Calculated properties

derived from AMSET without the carriers' screening of phonons (r2SCAN's bands fitted to HSE06's, with spin-orbit coupling), and from the phonons' Boltzmann equation (r2SCAN) run on Cu2HgS2Se2Si (space group C2) finished: figure of merit zT at 600 K and optimal electron doping, with κ_l scaled from its 300 K value = 0.37
derived from AMSET without the carriers' screening of phonons (r2SCAN's bands fitted to HSE06's, with spin-orbit coupling), and from the phonons' Boltzmann equation (r2SCAN) run on CdMgTe2 (space group I-42d), temperature: 300 finished: figure of merit zT at 600 K and optimal electron doping, with κ_l scaled from its 300 K value = 0.0935
derived from AMSET without the carriers' screening of phonons (r2SCAN's bands fitted to HSE06's, with spin-orbit coupling), and from the phonons' Boltzmann equation (r2SCAN+rVV10) run on wurtzite-stannite Cu2HgS4Si finished: figure of merit zT at 600 K and optimal electron doping, with κ_l scaled from its 300 K value = 0.28
derived from AMSET without the carriers' screening of phonons (r2SCAN's bands fitted to HSE06's, with spin-orbit coupling), and from the phonons' Boltzmann equation (r2SCAN) run on defect chalcopyrite In2Se4Zn finished: figure of merit zT at 600 K and optimal electron doping, with κ_l scaled from its 300 K value = 0.095
derived from AMSET without the carriers' screening of phonons (r2SCAN's bands fitted to HSE06's, with spin-orbit coupling), and from the phonons' Boltzmann equation (r2SCAN) run on Ag2BeGeSe4 (space group I-4) finished: figure of merit zT at 600 K and optimal electron doping, with κ_l scaled from its 300 K value = 0.58
derived from AMSET without the carriers' screening of phonons (r2SCAN's bands fitted to HSE06's, with spin-orbit coupling), and from the phonons' Boltzmann equation (r2SCAN) run on MgZn4Se5 (space group I-4), temperature: 300 finished: figure of merit zT at 600 K and optimal electron doping, with κ_l scaled from its 300 K value = 0.0392
derived from AMSET without the carriers' screening of phonons (r2SCAN's bands fitted to HSE06's, with spin-orbit coupling), and from the phonons' Boltzmann equation (r2SCAN+rVV10) run on Cd2S3Zn (space group Imm2) finished: figure of merit zT at 600 K and optimal electron doping, with κ_l scaled from its 300 K value = 0.053
derived from AMSET without the carriers' screening of phonons (r2SCAN's bands fitted to HSE06's, with spin-orbit coupling), and from the phonons' Boltzmann equation (r2SCAN) run on beta-GaLiO2 finished: figure of merit zT at 600 K and optimal electron doping, with κ_l scaled from its 300 K value = 0.0105
derived from AMSET without the carriers' screening of phonons (r2SCAN's bands fitted to HSE06's, with spin-orbit coupling), and from the phonons' Boltzmann equation (r2SCAN) run on hexagonal GaN finished: figure of merit zT at 600 K and optimal electron doping, with κ_l scaled from its 300 K value = 0.0022
derived from AMSET without the carriers' screening of phonons (r2SCAN's bands fitted to HSE06's, with spin-orbit coupling), and from the phonons' Boltzmann equation (r2SCAN) run on CsCuLa2Se4 (space group Cmcm) finished: figure of merit zT at 600 K and optimal electron doping, with κ_l scaled from its 300 K value = 0.191
derived from AMSET without the carriers' screening of phonons (r2SCAN's bands fitted to HSE06's, with spin-orbit coupling), and from the phonons' Boltzmann equation (r2SCAN) run on Ag2CaGeS4 (space group P-42m) finished: figure of merit zT at 600 K and optimal electron doping, with κ_l scaled from its 300 K value = 0.653
derived from AMSET without the carriers' screening of phonons (r2SCAN's bands fitted to HSE06's, with spin-orbit coupling), and from the phonons' Boltzmann equation (r2SCAN) run on Ag2GeMgS4 (space group P-42m) finished: figure of merit zT at 600 K and optimal electron doping, with κ_l scaled from its 300 K value = 0.383
derived from AMSET without the carriers' screening of phonons (r2SCAN's bands fitted to HSE06's, with spin-orbit coupling), and from the phonons' Boltzmann equation (r2SCAN+rVV10) run on BaGa2Se6Si (space group P1) finished: figure of merit zT at 600 K and optimal electron doping, with κ_l scaled from its 300 K value = 0.442
derived from AMSET without the carriers' screening of phonons (r2SCAN's bands fitted to HSE06's, with spin-orbit coupling), and from the phonons' Boltzmann equation (r2SCAN+rVV10) run on In2S3TeZn (space group P2/m) finished: figure of merit zT at 600 K and optimal electron doping, with κ_l scaled from its 300 K value = 0.147
derived from AMSET without the carriers' screening of phonons (r2SCAN's bands fitted to HSE06's, with spin-orbit coupling), and from the phonons' Boltzmann equation (r2SCAN) run on Cu2ZnGeSe2S2 (space group C2) finished: figure of merit zT at 600 K and optimal electron doping, with κ_l scaled from its 300 K value = 0.169
derived from AMSET without the carriers' screening of phonons (r2SCAN's bands fitted to HSE06's, with spin-orbit coupling), and from the phonons' Boltzmann equation (r2SCAN) run on LaP2 (space group Cc) finished: figure of merit zT at 600 K and optimal electron doping, with κ_l scaled from its 300 K value = 0.264
derived from AMSET without the carriers' screening of phonons (r2SCAN's bands fitted to HSE06's, with spin-orbit coupling), and from the phonons' Boltzmann equation (r2SCAN) run on LaSc3Se6 (space group P21/m) finished: figure of merit zT at 600 K and optimal electron doping, with κ_l scaled from its 300 K value = 0.179
derived from AMSET without the carriers' screening of phonons (r2SCAN's bands fitted to HSE06's, with spin-orbit coupling), and from the phonons' Boltzmann equation (r2SCAN) run on Cu2GeS2Te2Zn (space group Pmn21) finished: figure of merit zT at 600 K and optimal electron doping, with κ_l scaled from its 300 K value = 0.384
derived from AMSET without the carriers' screening of phonons (r2SCAN's bands fitted to HSE06's, with spin-orbit coupling), and from the phonons' Boltzmann equation (r2SCAN+rVV10) run on Bi2Se4Sr (space group R-3m) finished: figure of merit zT at 600 K and optimal electron doping, with κ_l scaled from its 300 K value = 0.122
derived from AMSET without the carriers' screening of phonons (r2SCAN's bands fitted to HSE06's, with spin-orbit coupling), and from the phonons' Boltzmann equation (r2SCAN+rVV10) run on Se3Sn2 (space group Pnma) finished: figure of merit zT at 600 K and optimal electron doping, with κ_l scaled from its 300 K value = 1.134
derived from AMSET without the carriers' screening of phonons (r2SCAN's bands fitted to HSE06's, with spin-orbit coupling), and from the phonons' Boltzmann equation (r2SCAN+rVV10) run on BCu2GaS4 (space group I-4) finished: figure of merit zT at 600 K and optimal electron doping, with κ_l scaled from its 300 K value = 0.29
derived from AMSET without the carriers' screening of phonons (r2SCAN's bands fitted to HSE06's, with spin-orbit coupling), and from the phonons' Boltzmann equation (r2SCAN+rVV10) run on Bi2MgTe4 (space group R-3m) finished: figure of merit zT at 600 K and optimal electron doping, with κ_l scaled from its 300 K value = 0.285
derived from AMSET without the carriers' screening of phonons (r2SCAN's bands fitted to HSE06's, with spin-orbit coupling), and from the phonons' Boltzmann equation (r2SCAN) run on CdCu2GeS3Se (space group Cm) finished: figure of merit zT at 600 K and optimal electron doping, with κ_l scaled from its 300 K value = 0.186
derived from AMSET without the carriers' screening of phonons (r2SCAN's bands fitted to HSE06's, with spin-orbit coupling), and from the phonons' Boltzmann equation (r2SCAN+rVV10) run on Cd2ZnTe2S (space group Cmc21) finished: figure of merit zT at 600 K and optimal electron doping, with κ_l scaled from its 300 K value = 0.161
derived from AMSET without the carriers' screening of phonons (r2SCAN's bands fitted to HSE06's, with spin-orbit coupling), and from the phonons' Boltzmann equation (r2SCAN) run on P4Sr3 (space group Fdd2) finished: figure of merit zT at 600 K and optimal electron doping, with κ_l scaled from its 300 K value = 0.432
derived from AMSET without the carriers' screening of phonons (r2SCAN's bands fitted to HSE06's, with spin-orbit coupling), and from the phonons' Boltzmann equation (r2SCAN) run on GeO4Sn (space group Cmmm) finished: figure of merit zT at 600 K and optimal electron doping, with κ_l scaled from its 300 K value = 0.0076
derived from AMSET without the carriers' screening of phonons (r2SCAN's bands fitted to HSE06's, with spin-orbit coupling), and from the phonons' Boltzmann equation (r2SCAN) run on LiZnInF6 (space group P321) finished: figure of merit zT at 600 K and optimal electron doping, with κ_l scaled from its 300 K value = 0.055
derived from AMSET without the carriers' screening of phonons (r2SCAN's bands fitted to HSE06's, with spin-orbit coupling), and from the phonons' Boltzmann equation (r2SCAN+rVV10) run on Cd2HgMgS4 (space group I-42m) finished: figure of merit zT at 600 K and optimal electron doping, with κ_l scaled from its 300 K value = 0.178
derived from AMSET without the carriers' screening of phonons (r2SCAN's bands fitted to HSE06's, with spin-orbit coupling), and from the phonons' Boltzmann equation (r2SCAN+rVV10) run on Zn3BeS4 (space group R3m) finished: figure of merit zT at 600 K and optimal electron doping, with κ_l scaled from its 300 K value = 0.068
derived from AMSET without the carriers' screening of phonons (r2SCAN's bands fitted to HSE06's, with spin-orbit coupling), and from the phonons' Boltzmann equation (r2SCAN+rVV10) run on CdBeSe2 (space group I-42d), temperature: 300 finished: figure of merit zT at 600 K and optimal electron doping, with κ_l scaled from its 300 K value = 0.064
derived from AMSET without the carriers' screening of phonons (r2SCAN's bands fitted to HSE06's, with spin-orbit coupling), and from the phonons' Boltzmann equation (r2SCAN+rVV10) run on In3AsSe6 (space group P-1) finished: figure of merit zT at 600 K and optimal electron doping, with κ_l scaled from its 300 K value = 0.54
derived from AMSET without the carriers' screening of phonons (r2SCAN's bands fitted to HSE06's, with spin-orbit coupling), and from the phonons' Boltzmann equation (r2SCAN+rVV10) run on MgBeSe2 (space group I-42d) finished: figure of merit zT at 600 K and optimal electron doping, with κ_l scaled from its 300 K value = 0.030